Compound & Space group & Method & Remark & Bulk modulus [GPa] \\
\hline
KCd2InSe2S2 & Fmm2 & GGA-PBEsol & - & 33 \\
RbLi2P & R-3m & GGA-PBEsol & - & 23 \\
Al5N2PAs2 & R3m & PET-OMAD-S (machine-learned potential) & - & 94 \\
SrLaAu$_{2}$Sb$_{2}$ & P$\bar{3}$m1 & GGA-PBEsol & - & 63 \\
ordered AlP$_{0.8}$As$_{0.2}$ & R3m & PET-OMat-S (machine-learned potential) & - & 79 \\
Cs$_{2}$RbPF$_{6}$ & Fm$\bar{3}$m & GGA-PBEsol & - & 34 \\
Cd3Hg3Se2Te4 & C222 & GGA-PBEsol & - & 44 \\
CdHg$_{5}$Se$_{3}$Te$_{3}$ & P3m1 & Stillinger-Weber (force field) & - & 46 \\
NbPdSi & Pnma & PET-OMAD-S (machine-learned potential) & - & 192 \\
SrCaNI & P-3m1 & vdW-DF-cx & - & 53 \\
Ti$_{2}$WNi & P4/mmm & PET-OMat-S (machine-learned potential) & - & 164 \\
NaIn$_{2}$I$_{3}$ & Immm & MACE-MPA-0 (machine-learned potential) & - & 15 \\
AgCd$_{2}$GaSeS$_{3}$ & Cm & GGA-PBEsol & - & 63 \\
ZrAgInAl & Pmmm & PET-MAD-S 1.6 (machine-learned potential) & - & 91 \\
Na$_{5}$Ge$_{2}$ & R$\bar{3}$m & GGA-PBEsol & - & 20 \\
HfNbNiSi$_{3}$ & Amm2 & GGA-PBEsol & - & 155 \\
AgCuAl$_{2}$S$_{4}$ & I$\bar{4}$ & PET-OMAD-S (machine-learned potential) & - & 80 \\
ordered CdSn$_{0.5}$Si$_{0.5}$Sb$_{2}$ & I$\bar{4}$ & SevenNet-l3i5 (machine-learned potential) & - & 38 \\
CsRb$_{2}$TeF & P4/mmm & r²SCAN & - & 20 \\
KNaLiAsS$_{4}$ & I$\bar{4}$ & PET-MAD-S 1.6 (machine-learned potential) & - & 28 \\
La$_{2}$PdCuGe$_{2}$ & P$\bar{6}$m2 & GGA-PBEsol & - & 88 \\
Ba$_{2}$AlTaO$_{6}$ & P4/mmm & GGA-PBEsol & - & 173 \\
ordered CdS$_{0.25}$Se$_{0.5}$Te$_{0.25}$ & P$\bar{4}$m2 & GGA-PBEsol & - & 51 \\
Mn$_{2}$InGe & P4/mmm & r²SCAN & doubtful: it relaxed to a cell whose proportions differ from the given one's by over 8% & 48 \\